Calculations on SrY4S6 (Cmcm) with DFT (r2SCAN) yield an elastic constant (C11) of 143 GPa, an elastic constant (C12) of 55.3 GPa, an elastic constant (C13) of 38.0 GPa, an elastic constant (C22) of 116 GPa, an elastic constant (C23) of 50.5 GPa and an elastic constant (C33) of 115 GPa.
Calculations on Y2Se (No. 63) with r²SCAN+rVV10 yield an elastic constant (C11) of 121 GPa, an elastic constant (C12) of 52.8 GPa, an elastic constant (C13) of 18.5 GPa, an elastic constant (C22) of 121 GPa, an elastic constant (C23) of 29.4 GPa and an elastic constant (C33) of 128 GPa.
With DFT (r2SCAN), we obtain for Zr2TiNi2Pd2As4 (No. 6) an elastic constant (C11) of 204 GPa, an elastic constant (C12) of 102 GPa, an elastic constant (C13) of 90.7 GPa, an elastic constant (C22) of 217 GPa, an elastic constant (C23) of 107 GPa and an elastic constant (C33) of 249 GPa.
Calculations on CaMg2Au8 (No. 12) with DFT (r2SCAN) yield an elastic constant (C46) of -1.4 GPa.
With r²SCAN+rVV10, we obtain for C10H10Br2N2O3 (No. 2) an elastic constant (C11) of 27.0 GPa, an elastic constant (C12) of 10.0 GPa, an elastic constant (C13) of 12.4 GPa, an elastic constant (C22) of 13.9 GPa, an elastic constant (C23) of 8.6 GPa and an elastic constant (C33) of 18.5 GPa.
With DFT (r2SCAN), we obtain for CaVNiAs2 (No. 119) an elastic constant (C11) of 148 GPa, an elastic constant (C12) of 45.8 GPa, an elastic constant (C13) of 53.1 GPa, an elastic constant (C33) of 78.0 GPa, an elastic constant (C44) of 13.0 GPa and an elastic constant (C66) of 49.2 GPa.
With r²SCAN+U, we obtain for monoclinic Na3FeF6 an elastic constant (C44) of 28.1 GPa, an elastic constant (C55) of 22.0 GPa, an elastic constant (C66) of 30.6 GPa, an elastic constant (C15) of -1.6 GPa, an elastic constant (C25) of -3.8 GPa and an elastic constant (C35) of 8.1 GPa.
Calculations on Ba3HfIr2O9 (No. 194) with DFT (r2SCAN) yield an elastic constant (C11) of 253 GPa, an elastic constant (C12) of 93.4 GPa, an elastic constant (C13) of 104 GPa, an elastic constant (C33) of 295 GPa and an elastic constant (C44) of 66.9 GPa.